First-principles data

1. corundum (aluminum(III) oxide), Fe(i) center, q = +1, 3 unpaired spins: GGA-PBEsol Fe–O distance to the 4 nearest O neighbors 2.06 Å, interatomic distance r between Fe and its 5th–6th closest O atoms 2.08 Å, Fe–Al distance to the 2 nearest Al neighbors 2.19 Å